Computed values

According to harmonic transition-state theory on rev-vdW-DF2, the reaction Rh(acac)3* → Rh(CH3C(O)CHC(CH2)O)(acac)2* + H* on Rh(111) predosed with 23.5 B per nm² (1.57 nm² cell, acac: acetylacetonate) (remark: this method missed its lab check on clean surfaces' barriers; the surface itself rearranges; the layer rearranges into a lower form than its reference; the layer has a lower arrangement that the search missed; the search may have missed a lower arrangement of the layer) has a log10 of the backward rate constant in s⁻¹ (300 °C, per site at unit coverages) of -19.7.
At the harmonic transition-state theory on optB88-vdW//rev-vdW-DF2 level, the conversion of adsorbed CHCHCCHCH and adsorbed oxygen into adsorbed CHCHCCHC and adsorbed OH on Ir(100) (remark: the same calculation in rev-vdW-DF2 missed its lab check on barriers) shows a log10 of the backward rate constant in s⁻¹ (300 °C, per site at unit coverages) of 11.3.